DFT results

Task: estimate the HSE result for rhombohedral Sr2AgO2Cl in R-3m, No. 166.
Answer: theoretical band gap 4.23 eV

Q: What does HSE give for rock-salt PbTe in Fm-3m?
A: The theoretical band gap is 1.18 eV.
In the lab, it shows a band gap of 0.32 eV (rock salt, 300 K).

Q: What does HSE03+SOC give for tetragonal Cd2GeSiAs4 in I-4, No. 82?
A: The theoretical band gap is 0.73 eV.

Q: What does rMS-RPBEl give for tetragonal Sc2IrPd in P4/mmm, No. 123?
A: The theoretical band gap is 0.00 eV.

Q: What does HSEsol give for hexagonal NaBeSb in P-6m2, No. 187?
A: The theoretical band gap is 0.42 eV.

Task: estimate the LDA (VWN) result for tetragonal WCrN in P4/nmm, No. 129.
Answer: theoretical band gap 0.00 eV

Task: estimate the DD-RSH-CAM result for orthorhombic Si2ZrTiO8 in Cmm2, No. 35.
Answer: theoretical band gap 5.11 eV

Q: What does r²SCAN give for orthorhombic Pd3PtAu2In6 in Immm, No. 71?
A: The theoretical band gap is 0.00 eV.